Simulation summary

With r2SCAN+rVV10, we obtain for a neutral N atom on Si's site in clean Si(001)-(2×1) surface with As as the topmost atomic layer (2.36 nm² cell) (remark: this method missed its lab check; includes a rearrangement of the surface; the dopant has lost some of that site's bonds) an energy of the atom in the third layer between the dimer rows relative to the ninth layer of 0.29 eV. With HSE06-D3(BJ)//r2SCAN+rVV10, we obtain for a neutral S atom on Si's site in clean 2×1 two-atomic-layer Ge film on Si(001) (2.36 nm² cell) (remark: r2SCAN+rVV10 missed its lab check; its electronic state is in doubt; may include the trapping of the dopant's carrier) an energy of the atom in the third layer between the dimer rows relative to the ninth layer of -0.64 eV, a segregation energy from the ninth to the third atomic layer (under a dimer row), negative if favourable of -1.51 eV and a segregation energy from layer 9 to layer 4 (between dimer rows), negative if favorable of -0.23 eV.